Crystal & Space group & Method & SrPdIn–SrNiIn mixing energy (Pnma endmembers as reference) [meV atom⁻¹] \\
\hline
Sr$_4$NiPd$_3$In$_4$ & #6 & SevenNet-l3i5 (machine-learned potential) & -2.374 \\